Computed values

| Crystal | Symmetry | Method | Result |
|---|---|---|---|
| orthorhombic TiGeSi2O8 | No. 71 | rigid-ion Morse (force field) | cell volume per atom 9.1 Å^3/atom |
| trigonal ordered PtS0.75Se0.75Te0.5 | No. 156 | rVV10 | minimum optical phonon frequency ω_min at the Γ point (imaginary modes negative) 15.75 1/cm |
| rhombohedral Cd3GeI8 | No. 166 | r²SCAN+rVV10 | a 8.481 Å; lattice constant c 20.78 Å; theoretical density 5.486 g/cm^3; avg. NN distance rNN 2.995 Å; shortest Cd–neighbor distance in the first coordination shell 2.988 Å; largest Cd–ligand distance in the first coordination shell 2.999 Å |
| tetragonal ordered NaLiS0.5Se0.5 | No. 99 | DD-RSH-CAM | calculated lowest direct bandgap 4.505 eV |